DFT results

- hexagonal AsRh6Si3Sr [P-6m2]: r2SCAN CIE 1976 lightness 78, CIELAB a* (+ red, − green) -2, colour coordinate b* 6, CIE 1976 a,b chroma 6
- hexagonal GdRh3Si2 [P6/mmm]: r2SCAN bulk modulus K 188 GPa
- K4NpPu3O12 [C2/m]: r2SCAN VB effective density of states at 300 K 2.5e+20 cm⁻³, ΔE to next VB (same spin) 0.00 eV, magnitude of the VBM offset between spin channels 0.59 eV
- rhombohedral La3ScSe8Y3 [R-3m]: r2SCAN+rVV10 ρλ figure of merit along the worst transport axis 23.4 ×10⁻¹⁶ Ω m²
- KNiUS3 [Cmcm]: HSE06 calculated bandgap 1.75 eV
- monoclinic AgCrS4Ti [Cm]: HSE06 calculated bandgap 1.01 eV
- monoclinic FO10Rb2ScSi4 [P21/m]: HSE06 calculated bandgap 6.86 eV
- hexagonal Al3Ba2Ca3Ge4 [P-62m]: r2SCAN real part of the dielectric function at 633 nm 10, imaginary part of the relative permittivity at 633 nm 9.9
- monoclinic Ag2Sc3Sn4 [C2/m]: r2SCAN mean Bader charge on scandium atoms 1.49 e, mean Bader charge on silver atoms -0.56 e, mean Bader charge on tin atoms -0.84 e
- trigonal O6RuScTi [P-31c]: r2SCAN shifted to the HSE06 gap real part of the refractive index at 589 nm with the electric field perpendicular to c 2.82, c-axis refractive index at 589 nm 2.57
- rhombohedral AcPt2Th [R-3m]: r2SCAN density of states at the Fermi level 0.37 per eV per atom
- monoclinic Ba2CuMoO6 [C2]: r2SCAN+U heat of formation -2.35 eV atom⁻¹